Simulation summary

Ni3Pd4Co7 (space group P3m1, no. 156)
functional: r2SCAN
formation energy: 0.06 eV/atom

GaCd2AgS4 (space group I-42m, no. 121)
functional: PBEsol
formation energy: -0.59 eV/atom

RhLa2As2 (space group P63/mmc, no. 194)
functional: PET-MAD-S 1.6 (machine-learned potential)
formation energy: -1.44 eV/atom

B2CS (space group I-42d, no. 122)
functional: LDA
remark: doubtful: it includes the strain energy of another functional's geometry
formation energy: -0.28 eV/atom

Ag5Pt (space group P-62m, no. 189)
functional: PBEsol
formation energy: 0.01 eV/atom

Ni3PdRu2GeSi2 (space group Amm2, no. 38)
functional: OFR2
formation energy: -0.42 eV/atom

LaCa5N4 (space group C2/m, no. 12)
functional: r²SCAN+SOC
formation energy: -0.98 eV/atom

ordered Mg2RuAl0.75In0.25 (space group Imm2, no. 44)
functional: PET-OMat-S (machine-learned potential)
formation energy: -0.15 eV/atom

ScSbTe3 (space group Pnma, no. 62)
functional: WC
remark: doubtful: it includes the strain energy of another functional's geometry
formation energy: -0.64 eV/atom

InCuAuY (space group F-43m, no. 216)
functional: PET-MAD-S 1.6 (machine-learned potential)
formation energy: -0.56 eV/atom

Cd4Mg2S5Te (space group Cm, no. 8)
functional: MS0
remark: doubtful: it includes the strain energy of another functional's geometry
formation energy: -0.87 eV/atom

VTaSi (space group P-62m, no. 189)
functional: PBEsol
formation energy: -0.59 eV/atom

ordered Ta2W0.5Mo0.5 (space group P4/mmm, no. 123)
functional: r²SCAN+SOC
formation energy: -0.12 eV/atom

cadmium germanium phosphide chalcopyrite
functional: MS2
formation energy: -0.07 eV/atom
expt.: formation enthalpy = -97.2 kJ/mol

SrBiCuS2Te (space group Cmcm)
functional: PET-MAD-S 1.6 (machine-learned potential)
formation energy: -0.94 eV/atom

ZnCd2S3 (space group Pmn21, no. 31)
functional: HSE06
formation energy: -0.83 eV/atom

Mo2Ti3 (space group R-3m, no. 166)
functional: N12
remark: doubtful: it includes the strain energy of another functional's geometry
formation energy: -0.10 eV/atom

BaNb2O6 (space group C2/m)
functional: MACE-MPA-0 (machine-learned potential)
formation energy: -2.92 eV/atom

Ag2Cu7Al3 (space group Imm2)
functional: PBEsol
formation energy: -0.14 eV/atom

ferric sulfide (Fe2S3) (space group R-3c, no. 167)
functional: PBEsol
formation energy: -0.58 eV/atom

PtLa4SeS2 (space group Imma, no. 74)
functional: r²SCAN+SOC
remark: doubtful: it includes the strain energy of another functional's geometry
formation energy: -2.06 eV/atom

vanadium(V) oxide (V2O5) (space group P21/c, no. 14), isolated sheet, layer number N = 1
functional: rVV10
formation energy: -2.33 eV/atom

Sn2PdLa8 (space group C2/m, no. 12)
functional: PBEsol
formation energy: -0.47 eV/atom

SnGaPdSc3 (space group I4/mmm, no. 139)
functional: r2SCAN
formation energy: -0.71 eV/atom

InIr2Nb2 (space group P4/mbm, no. 127)
functional: r2SCAN
formation energy: -0.48 eV/atom

MoTa (space group Pmmm, no. 47)
functional: LDA
remark: doubtful: it includes the strain energy of another functional's geometry
formation energy: -0.15 eV/atom

ordered Mg0.2Cd0.6Zn0.2Te (space group R3m, no. 160)
functional: LDA
remark: doubtful: it includes the strain energy of another functional's geometry
formation energy: -0.36 eV/atom

Tl2S2Te (space group Cmc21)
functional: r2SCAN
formation energy: -0.29 eV/atom

Al5Rh6Hf (space group Cmmm, no. 65)
functional: r²SCAN+SOC
remark: doubtful: it includes the strain energy of another functional's geometry
formation energy: -1.12 eV/atom

Ni5Pt3 (space group P4/mmm, no. 123)
functional: HSE06
remark: doubtful: it includes the strain energy of another functional's geometry
formation energy: -0.20 eV/atom

MgZn4Se5 (space group I-4)
functional: PET-OMat-S (machine-learned potential)
formation energy: -0.81 eV/atom

AuPdCs2O4 (space group Amm2, no. 38)
functional: HSE06
remark: doubtful: it includes the strain energy of another functional's geometry
formation energy: -0.71 eV/atom